a single Mo adatom on Co(0001) with Zr in a quarter of its top layer
functional: r2SCAN+rVV10
remark: this method missed its lab check on metal adatoms; functionals disagree on its spin; the added element's arrangement is assumed
atomic adsorption energy with respect to the isolated atom (negative means binding): -4.037 eV

F⁻ attack on a TaO(OH)2-OTaO(OH)2 cluster representing Ta2O5 with Ta–O bond rupture in aqueous medium, microsolvated by 3 extra waters, 1 mol/L etchant, metal binds the entering ligand first
functional: PBE0-D3(BJ)/SMD//B3LYP-D4
remark: this method missed its lab check; the metal has fewer neighbors than in many solids, so may react far more easily than its film; the metal may hold too few waters; ωB97M-V's barriers on metals are below measured ones; forms with a further bridge, which can be much lower, were left out
largest free energy barrier at 25 °C measured from the reactants or any preceding minimum: 52.4 kJ/mol
log10 of the pseudo-first-order Eyring rate constant per bond in s⁻¹ at 25 °C and 1 mol/L etchant: 3.6

clean ruthenium (0001) surface, reaction HfI4 → HfI3* + I* at a full inhibitor layer of pyridine (bound by pyridine → pyridine*; 2.5 per nm²), 1.57 nm² supercell, gas pressure 10 Pa
functional: transition-state theory on rev-vdW-DF2//r2SCAN+rVV10
remark: not checked against measurements; from a constrained structure, not a true saddle; the inhibitors move aside, over an unknown barrier; with estimated vibrations
log10 of the rate constant of the reverse reaction in s⁻¹ at 250 °C: 11.9
base-10 logarithm of the per-site forward rate in s⁻¹ at 250 °C, assuming no reverse reaction: 3.9

amorphous InGaZnO4 (cooled at 3 K/ps), O atom (neighbours Ga at 1.85 Å (which has 4 O), In at 2.02 Å (5 O), In at 2.13 Å (5 O)), defect-free, quenched sample 8
functional: HSE06 ΔSCF on r2SCAN geometries
remark: not checked against measurements; a learned potential made the glass
core-electron binding energy shift ΔCEBE of O 1s from the O mean in the defect-free film: 0.37 eV

bare, unpassivated (100) MgO, Cl atom (bonded to Ti, and to Mg of the surface; one of 4 alike) of intact adsorbed TiCl4, adsorption density 0.71 nm⁻²
functional: r2SCAN+rVV10
remark: a bond of the surface opens
d(Cl–Ti): 2.32 Å
adsorbate–substrate bond distance d(Cl–Mg): 2.65 Å
height relative to the topmost heavy atom of the surface before adsorption: 2.7 Å

magnesium–technetium neutral-atom pair in isolation, lowest-lying state found, measured from the free-atom dissociation limit
functional: scalar-relativistic CCSD(T)
remark: not checked against measurements; less sure, as one determinant describes the pair poorly
interaction energy at a separation of 0.7 Å: 341.0 eV
interaction energy at a separation of 0.9 Å: 144.2 eV

RuAl [Pm-3m], Ti on Ru's site
functional: r2SCAN + defect scattering theory
remark: not checked against measurements; may not be converged with the cell's size
dρ_0/dc (c → 0): 7.31 μΩ cm per at.%

In2O3 in the amorphous phase, In atom (bonded to 6 O; 3.25 Å from the defect) at interstitial H (charge -1; as H on metal; nearest metals In at 1.9 Å, In at 2.0 Å, In at 2.9 Å, In at 3.0 Å and In at 3.2 Å)
functional: r2SCAN meta-GGA
remark: such values missed their lab check, which had only other elements; a learned potential made the glass; usually not the lowest form at this charge
indium-115 quadrupolar coupling C_Q: -296 MHz
η (EFG): 0.80

cubic dysprosium(III) oxide, C interstitial defect
functional: r2SCAN with HSE06 band edges
remark: a lower state may be missing; a charge may not be stable; the host's gap may be too narrow; 4f levels left out
(0/1+) CTL above the VBM: 3.43 eV
(0/1+) CTL below the CBM: 2.02 eV
(1-/0) CTL above the VBM: 3.59 eV
(1-/0) CTL below the CBM: 1.86 eV

Ga2O3 in the amorphous phase, O atom (bonded to 3 Ga; 3.97 Å from the defect) at an O vacancy holding one H (charge +1; as H on metal; the missing O was bonded to 4 Ga; nearest metals Ga at 1.8 Å, Ga at 2.1 Å, Ga at 2.2 Å, Ga at 2.3 Å and Ga at 3.4 Å)
functional: LAK on r2SCAN geometries
remark: such values missed their lab check; a learned potential made the glass
¹⁷O QCC (C_Q): 5.04 MHz

isobutene adsorbed on hydroxylated α-Al2O3(0001), with 15.3 bridging OH per nm², molecular adsorbate, areal density 0.73 nm⁻²
functional: r2SCAN+rVV10
adsorbate charge state from Bader charge analysis (net charge, electron gain negative): 0.02 e
ΔE_vac on adsorption: -0.02 eV

h-boron nitride, H interstitial defect, at the measured lattice, charge 0, spin 1/2, about C3v symmetry, nucleus: N with 3 B at 1.44 to 1.48 Å, 2.13 Å from the atom with the most spin, mean of 3 alike
functional: HSE06 hybrid DFT
remark: this charge is never the stable one
¹⁴N Fermi contact hyperfine constant: 13.2 MHz
dipolar hyperfine coupling T of ¹⁴N (A∥ = A_iso + 2T): 6.33 MHz
¹⁴N nuclear quadrupole coupling constant: 0.57 MHz
quadrupole asymmetry parameter: 0.68
spin-up minus spin-down electron count in the atom's Voronoi cell: 0.113 electrons
s-projected spin magnetization within the atom's PAW sphere: 0.006 electrons

dissociation C4H4O4 ⇌ C4H3O4⁻ + H⁺ in water, ligand, in any protonation state: maleate
functional: r2SCAN-D4/SMD//B3LYP-D4 with no outer waters and a literature proton hydration energy
remark: the same calculation in ωB97M-V/SMD missed its lab check; the method's mean absolute error on like measurements is 3.4 log units
acid dissociation exponent at 25 °C: 3.1

orthorhombic hafnium monosilicide [No. 62], Si_Hf-V_Hf pair
functional: DFT (PBEsol)
remark: the same calculation in r2SCAN missed its lab check on diffusion in compounds; a lower path may exist
c-axis diffusion activation energy Q, E_f + Em, stoichiometric composition at 300 °C: 8.38 eV

the gas-phase dissociative ionization e⁻ + cod → C8H11⁺ (SMILES [CH]1/C=C\CC/C=C\C1) + H + 2 e⁻, parent molecule: 1,5-cyclooctadiene
functional: PBE0-D3(BJ)//ωB97X-D3(BJ)
0 K thermochemical threshold energy: 10.18 eV

Si-N bond breaking in silicon nitride (modeled by the cluster Si(NHSiH3)3-NH2) by an aqueous HF/HOAc etchant, 3 additional explicit water molecules, 1 M preassociated etchant, associative pathway
functional: PBE0-D3(BJ)/SMD//B3LYP-D4
remark: this method missed its lab check; ωB97M-V's Si-N barriers are far below those from measured etch rates
largest free energy barrier at 25 °C measured from the reactants or any preceding minimum: 30.3 kJ/mol
lg(k/s⁻¹) per bond from Eyring theory at 25 °C and c(preassociated etchant) = 1 mol/L: 7.5

alpha-quartz SiO2 [P3221], Fe on Si's site, net spin 3 μB at charge +1 and 4 μB at charge 0
functional: r2SCAN + one-dimensional multiphonon theory with HSE06 coupling
remark: from an extrapolated curve; such values missed their lab check badly, and real capture can be far faster
σp (direct multiphonon, 300 K, q = 0): 3.2e-16 cm²

aqueous reaction [BF4]⁻ + H2O → HF + [BF3(OH)]⁻, non-ionized species at 1 mol·L⁻¹ in pure water, solvent not modeled explicitly
functional: LC-ωPBE-D3(BJ)/SMD//B3LYP-D4
remark: ωB97M-V favors borates' fluorination far too much, to judge by measurements; the continuum hydrates HF too weakly
ΔG at 25 °C: 48.9 kJ/mol

C2H2 adsorbed on Si-terminated IrSi(011) (axes b < a < c)
functional: RPBE//rev-vdW-DF2
remark: the same calculation in rev-vdW-DF2 missed its lab check on binding energies
adsorption free energy in the harmonic approximation at 200 °C and 10 Pa: -0.26 eV
adsorption free energy in the harmonic approximation at 300 °C and 10 Pa: 0.01 eV
adsorption free energy in the harmonic approximation at 400 °C and 10 Pa: 0.27 eV

wurtzite GaN [P63mc], interstitial Ni, in its lowest form at each charge
functional: HSE06 hybrid DFT
remark: not checked against measurements
lowest principal value of the force dipole tensor at defect charge q = +1, Fermi level at the top of the valence band (positive when it dilates the crystal): 12.5 eV
intermediate principal component of the defect elastic dipole in charge state +1, Fermi energy at the valence-band maximum, positive for a defect that expands the host: 13.4 eV
maximum principal elastic dipole, charge +1, EF − E_VBM = 0 (positive for expansion): 15.9 eV

AlCl3(ads) on Ir(111)
functional: detailed balance with unit sticking on optB88-vdW//rev-vdW-DF2
remark: the same calculation in rev-vdW-DF2 missed its lab check on binding energies
log10 of the desorption rate constant in s⁻¹ at 200 °C: -4.2
log10 of the desorption rate constant in s⁻¹ at 300 °C: -0.6
log10 of the desorption rate constant in s⁻¹ at 400 °C: 1.9

rutile (titania), F interstitial defect
functional: r2SCAN with HSE06 band edges
remark: a lower state may be missing
lowest stable charge state: -1 e

the aqueous equilibrium [Ti(OH)4(H2O)2] + C4H6O5 ⇌ [Ti(C4H3O5)(OH)(H2O)2] + 3 H2O, ligand, in any protonation state: L-malate
functional: r2SCAN-D4/SMD//B3LYP-D4 with 12 explicit outer waters
remark: not checked against measurements, and ωB97M-V/SMD's mean absolute error on binding constants is 1.8 log units
common logarithm of the reaction equilibrium constant at 25 °C: 9.4

4H-carborundum, Fe interstitial defect, total magnetic moment 1 μB for q = -1 and 0 μB for q = -2
functional: DD-r2SCAN
mass-weighted structural difference ΔQ = (Σ mi ΔR_i²)^½ between charge states -1 and -2: 0.77 amu^½ Å
maximum atomic displacement between charge states -1 and -2: 0.06 Å